{"formula": "MnRh2Ga", "sg": "Fm-3m", "case": "(110) surface, 6.3 Å film", "xc": "PET-OMat-S (machine-learned potential)", "surface energy σ [J m⁻²]": 1.77}
{"formula": "AlSb (aluminium antimonide)", "sg": "No. 136", "case": "(001) surface plane, 10.9 Å film", "xc": "HISS+SOC", "remark": "doubtful: it includes the strain energy of another functional's geometry", "surface energy σ [J m⁻²]": 0.58}